We ran r2SCAN+rVV10 on TaSe2 [C2/m] and found that its (ρλ)_max (worst transport axis) is 72.5 ×10⁻¹⁶ Ω m².
When TaCo2B2 [I4/mmm, no. 139] is calculated with r2SCAN, the (ρλ)_max (worst transport axis) is 11.4 ×10⁻¹⁶ Ω m².
When Rb3Mn2Se4 [C2/c, no. 15] is calculated with r2SCAN+rVV10, the (ρλ)_max (worst transport axis) is 485 ×10⁻¹⁶ Ω m².
We ran r2SCAN on Ti4Nb3Pt2 [P-3m1, no. 164] and found that its (ρλ)_max (worst transport axis) is 24.0 ×10⁻¹⁶ Ω m².
When V5B2As [I4/mcm, no. 140] is calculated with r2SCAN, the (ρλ)_max (worst transport axis) is 23.4 ×10⁻¹⁶ Ω m².
When La2NiZn5 [Cmcm, no. 63] is calculated with r2SCAN, the (ρλ)_max (worst transport axis) is 27.1 ×10⁻¹⁶ Ω m².
We ran r2SCAN on CaYPd2P2 [P-3m1, no. 164] and found that its (ρλ)_max (worst transport axis) is 964 ×10⁻¹⁶ Ω m².
We ran r2SCAN+rVV10 on Hf3Se2 [I4/mmm, no. 139] and found that its (ρλ)_max (worst transport axis) is 125 ×10⁻¹⁶ Ω m².
We ran r2SCAN+rVV10 on CdBiSb [P1] and found that its (ρλ)_max (worst transport axis) is 27.9 ×10⁻¹⁶ Ω m².
We ran r2SCAN on CaLa2Ag2Al7 [R-3m, no. 166] and found that its (ρλ)_max (worst transport axis) is 26.2 ×10⁻¹⁶ Ω m².
We ran r2SCAN on Zr3O [R-3c, no. 167] and found that its (ρλ)_max (worst transport axis) is 51.3 ×10⁻¹⁶ Ω m².
When YRh2Ge [I4/mmm, no. 139] is calculated with r2SCAN, the (ρλ)_max (worst transport axis) is 64.0 ×10⁻¹⁶ Ω m².
When Tm2Co12P7 [P-6, no. 174] is calculated with r2SCAN, the (ρλ)_max (worst transport axis) is 71.3 ×10⁻¹⁶ Ω m² and the degree of transport spin polarisation is 39 %.
We ran r2SCAN on Zr2TiPdN [P4/mmm, no. 123] and found that its (ρλ)_max (worst transport axis) is 14.0 ×10⁻¹⁶ Ω m² and its degree of transport spin polarisation is -11 %.
We ran r2SCAN+rVV10 on Y6BiAs2Te3 [C2/m, no. 12] and found that its (ρλ)_max (worst transport axis) is 52.2 ×10⁻¹⁶ Ω m².
When Ta4W3 [I4/mmm, no. 139] is calculated with r2SCAN, the (ρλ)_max (worst transport axis) is 10.4 ×10⁻¹⁶ Ω m².
When Tl3MnPu2Se6 [C2/m, no. 12] is calculated with r2SCAN+rVV10, the (ρλ)_max (worst transport axis) is 485 ×10⁻¹⁶ Ω m² and the degree of transport spin polarisation is 100 %.
When Pd12SnSb3 [P4/mmm, no. 123] is calculated with r2SCAN, the (ρλ)_max (worst transport axis) is 20.6 ×10⁻¹⁶ Ω m².
When CrRh3Ga2 [P-3m1, no. 164] is calculated with r2SCAN, the (ρλ)_max (worst transport axis) is 34.6 ×10⁻¹⁶ Ω m².
When Ti4GaC2P [P-6m2, no. 187] is calculated with r2SCAN, the (ρλ)_max (worst transport axis) is 25.0 ×10⁻¹⁶ Ω m².
When CaYRh2Ga [Imm2] is calculated with r2SCAN, the (ρλ)_max (worst transport axis) is 21.5 ×10⁻¹⁶ Ω m².
We ran r2SCAN on La2Au3Sb [Pmm2, no. 25] and found that its (ρλ)_max (worst transport axis) is 61.0 ×10⁻¹⁶ Ω m².
We ran r2SCAN on MgFe2Rh4Al [P4/mmm, no. 123] and found that its (ρλ)_max (worst transport axis) is 30.4 ×10⁻¹⁶ Ω m² and its degree of transport spin polarisation is 98 %.
We ran r2SCAN on CaAgSn2 [Cmcm, no. 63] and found that its (ρλ)_max (worst transport axis) is 25.5 ×10⁻¹⁶ Ω m².